First-principles data

Calculations on amorphous S0.81Sb0.19 with r2SCAN+rVV10 (remark: a learned potential made the glass; this method failed its lab check; its conductivities tend to be low) yield a thermal conductivity at room temperature from Allen-Feldman theory of 0.159 W m⁻¹ K⁻¹ and a heat diffusivity at room temperature of 0.116 mm²/s.
Calculations on amorphous In0.5Sn0.27Ga0.14Al0.09O1.64 with r2SCAN+rVV10 (remark: a learned potential made the glass; this method failed its lab check; its conductivities tend to be low) yield a thermal conductivity at room temperature from Allen-Feldman theory of 0.778 W m⁻¹ K⁻¹ and a heat diffusivity at room temperature of 0.318 mm²/s.
With r2SCAN+rVV10, we obtain for amorphous aluminum calcium silicon oxynitride (Al0.54Ca0.3Si0.16O0.745N0.457) (remark: a learned potential made the glass; this method failed its lab check; its conductivities tend to be low) a thermal conductivity at room temperature from Allen-Feldman theory of 1.08 W m⁻¹ K⁻¹ and a heat diffusivity at room temperature of 0.496 mm²/s.
With r2SCAN+rVV10, we obtain for amorphous Al0.44Ti0.33Si0.17La0.06O1.75 (remark: a learned potential made the glass; this method failed its lab check; its conductivities tend to be low) a thermal conductivity at room temperature from Allen-Feldman theory of 1.09 W m⁻¹ K⁻¹ and a heat diffusivity at room temperature of 0.461 mm²/s.
Calculations on amorphous hafnium zirconium magnesium strontium oxynitride (Hf0.46Zr0.34Mg0.12Sr0.08O1.643N0.105) with r2SCAN+rVV10 (remark: a learned potential made the glass; this method failed its lab check; its conductivities tend to be low) yield a thermal conductivity at room temperature from Allen-Feldman theory of 0.857 W m⁻¹ K⁻¹ and a heat diffusivity at room temperature of 0.344 mm²/s.
Calculations on amorphous Ti56Zr35Al9 oxide with r2SCAN+rVV10 (remark: a learned potential made the glass; this method failed its lab check; its conductivities tend to be low) yield a thermal conductivity at room temperature from Allen-Feldman theory of 1.12 W m⁻¹ K⁻¹ and a heat diffusivity at room temperature of 0.433 mm²/s.
Calculations on amorphous InZnOx (In:Zn = 55:45) with r2SCAN+rVV10 (remark: a learned potential made the glass; this method failed its lab check; its conductivities tend to be low) yield a thermal conductivity at room temperature from Allen-Feldman theory of 0.788 W m⁻¹ K⁻¹ and a heat diffusivity at room temperature of 0.305 mm²/s.
With r2SCAN+rVV10, we obtain for amorphous Se0.42Ge0.34Te0.24 (remark: a learned potential made the glass; this method failed its lab check; its conductivities tend to be low) a thermal conductivity at room temperature from Allen-Feldman theory of 0.140 W m⁻¹ K⁻¹ and a heat diffusivity at room temperature of 0.112 mm²/s.